{"compound": "diamond cubic Si", "space_group": "Fd-3m, no. 227", "system": "O–Pt complex (O_i–Pt_Si), q = -1, point group Cs", "method": "DFT (r2SCAN)", "average distance between the defect O and its 2 neighbouring Si atoms in a supercell of 64 lattice sites sampled at a single k-point [angstrom]": 1.625, "total spin magnetic moment [Bohr magnetons]": 1}
{"compound": "β-Si3N4", "space_group": "P63/m, no. 176", "system": "P–O complex (P_Si–O_N), charge state -2, C1 symmetry", "method": "HSE06 at r²SCAN's lattice", "average O–Si bond length over 2 bonds to the defect O [angstrom]": 1.631}
{"compound": "4H-SiC", "system": "P–O complex (P_C–O_C), 4H host, C1-symmetric defect of net charge +1", "method": "PBEsol at r²SCAN's lattice", "average O–Si bond length over 2 bonds to the defect O [angstrom]": 1.698}
{"compound": "sinoite (Si2N2O)", "system": "vacancy–O complex (V_Si–O_N), charge state -3, C1 symmetry", "method": "HSE06 at r²SCAN's lattice", "average O–Si bond length over 2 bonds to the defect O [angstrom]": 1.603}